Computed values

* cubic elpasolite LuNaRb$_2$F$_6$: GGA-PBE density 4.48 g/cm³, energy above competing phases -44 meV/atom, cohesive energy 4.67 eV/atom
* cubic strontium selenite in No. 198: GGA-PBE density 4.10 g/cm³, energy above competing phases 27 meV/atom, cohesive energy 4.59 eV/atom
* Mg2Rh in I4/mmm: GGA-PBE density 4.84 g/cm³, energy above competing phases -23 meV/atom, cohesive energy 3.31 eV/atom, states at Fermi level 0.33 per eV per atom
* Fr2TeAt6 in Fm-3m: r2SCAN+rVV10 density 7.05 g/cm³
* CoBe3 in P63/mmc: r²SCAN density 4.37 g/cm³, cohesive energy 4.22 eV/atom, states at Fermi level 0.41 per eV per atom
* hexagonal Ga$_2$CuHf$_6$ in No. 189: r²SCAN density 12.13 g/cm³, energy above competing phases 34 meV/atom, cohesive energy 5.63 eV/atom, states at Fermi level 0.71 per eV per atom
* VCl2 in Fd-3m: r2SCAN+U density 3.00 g/cm³, energy above competing phases -224 meV/atom; vs experiment: VCl2 (hexagonal, P-3m1): density = 3.09 g/cm³
* PdPt2Cl6 in P-1: r2SCAN+rVV10 density 5.77 g/cm³, energy above competing phases 15 meV/atom, cohesive energy 3.36 eV/atom
* orthorhombic Be$_2$KCN$_3$ in No. 63: r2SCAN+rVV10 density 1.97 g/cm³, energy above competing phases 27 meV/atom, cohesive energy 5.23 eV/atom
* rhombohedral H$_3$O$_5$LiS in No. 146: r2SCAN+rVV10 density 1.97 g/cm³, energy above competing phases 19 meV/atom, cohesive energy 4.07 eV/atom
* tetragonal Nb$_2$TaBa$_2$CsO$_8$S$_2$ in No. 123: GGA-PBE density 5.60 g/cm³, energy above competing phases 62 meV/atom, cohesive energy 6.12 eV/atom
* trigonal CsRuP$_2$O$_8$ in No. 147: r²SCAN density 3.77 g/cm³, cohesive energy 5.04 eV/atom
* orthorhombic CrSeCl in No. 59: r²SCAN density 4.08 g/cm³, energy above competing phases 22 meV/atom, cohesive energy 3.58 eV/atom
* orthorhombic lead(IV) oxide in No. 62: r2SCAN+rVV10 density 9.45 g/cm³, energy above competing phases 71 meV/atom, cohesive energy 3.89 eV/atom; vs experiment: PbO2 (P42/mnm): density = 9.4 g/cm³ (298 K), cohesive energy = 3.34 eV per atom (heats of formation)
* monoclinic Mn$_5$Na$_2$I$_{12}$ in No. 10: r2SCAN+U density 4.42 g/cm³, energy above competing phases 15 meV/atom
* K2NiCl6 in P4/mmm: r2SCAN+rVV10 density 2.07 g/cm³, energy above competing phases 79 meV/atom, cohesive energy 3.02 eV/atom
* monoclinic LuTl$_2$CsF$_6$ in No. 7: GGA-PBE density 6.15 g/cm³, energy above competing phases -2 meV/atom, cohesive energy 4.47 eV/atom
* Y3Rh2IrSn3 in P-62m: r²SCAN density 8.93 g/cm³, energy above competing phases 10 meV/atom, cohesive energy 5.39 eV/atom, states at Fermi level 0.94 per eV per atom
* rhombohedral CrCaN$_2$ in No. 166: r2SCAN+rVV10 density 4.62 g/cm³, energy above competing phases 205 meV/atom, cohesive energy 4.82 eV/atom, states at Fermi level 0.60 per eV per atom
* monoclinic ReMnNdO$_6$ in No. 4: r2SCAN+U density 6.68 g/cm³, energy above competing phases -14 meV/atom
* hexagonal PaOF$_2$ in No. 194: r²SCAN density 9.39 g/cm³, energy above competing phases 44 meV/atom, cohesive energy 6.72 eV/atom
* tetragonal CuRa$_2$TeO$_6$ in No. 139: r²SCAN density 8.51 g/cm³, energy above competing phases 35 meV/atom, cohesive energy 4.52 eV/atom
* TbPdSb in F-43m: GGA-PBE density 8.87 g/cm³, energy above competing phases -147 meV/atom
* tetragonal lithium aluminum iodide in No. 112: r2SCAN+rVV10 density 3.89 g/cm³, energy above competing phases 7 meV/atom, cohesive energy 2.84 eV/atom
* LaRhTe in F-43m: r²SCAN density 8.01 g/cm³, energy above competing phases 22 meV/atom, cohesive energy 5.15 eV/atom
* triclinic NbTaO$_5$ in No. 2: GGA-PBE density 6.75 g/cm³, energy above competing phases 17 meV/atom, cohesive energy 7.13 eV/atom
* cubic potassium hexachloromanganate(IV) in No. 225: r2SCAN+U density 2.51 g/cm³; vs experiment: density = 2.56 g/cm³ (K2PtCl6 type, powder, X-ray density)
* monoclinic CuLiF$_4$ in No. 14: r2SCAN+rVV10 density 3.87 g/cm³, energy above competing phases 56 meV/atom, cohesive energy 3.72 eV/atom
* cubic PbEuLi$_2$ in No. 225: r²SCAN density 6.87 g/cm³, energy above competing phases -30 meV/atom, cohesive energy 2.54 eV/atom, states at Fermi level 0.13 per eV per atom
* cubic RbCsF$_2$ in No. 225: r2SCAN+rVV10 density 5.05 g/cm³, cohesive energy 3.71 eV/atom
* orthorhombic RuMnP in No. 62: r²SCAN density 7.67 g/cm³, energy above competing phases -162 meV/atom, cohesive energy 4.98 eV/atom, states at Fermi level 0.05 per eV per atom
* TmAu4 in I4/m: GGA-PBE density 16.62 g/cm³, energy above competing phases -25 meV/atom, states at Fermi level 0.30 per eV per atom